1. AlNb₂O₆ [P4₂/mnm]: r²SCAN ρ_calc 5.31 g/cc, signed distance to the hull of all other phases (positive above) 29 meV per atom, E_coh 6.68 eV/atom
2. Sr₂NbMoO₆ [P2₁/c]: HSE calculated E_gap 1.12 eV
3. Al₆B [Cmcm]: r²SCAN E_form 0.05 eV/atom
4. NaCr5C9Se8 [C2/m]: DFT-LDA ρ_calc 4.65 g/cc, signed distance to the hull of all other phases (positive above) 87 meV per atom, DOS at EF 0.06 per eV per atom
5. Cd2SnSiP4 [I-4]: derived from G0W0 from HSE06 G0W0 correction to the HSE06 band gap 0.16 eV
6. ordered LaErMgIn₀.₅Al₀.₅ [Fmm2]: r²SCAN ρ_calc 6.12 g/cc, signed distance to the hull of all other phases (positive above) 78 meV per atom, DOS at EF 0.93 per eV per atom
7. LaTiAs₂ [P4/nmm]: r2SCAN+rVV10 calculated E_gap 0.00 eV
8. ScNi₄P₂ (211) [P4₂/mnm], spin-unpolarized: r²SCAN work function Φ 4.51 eV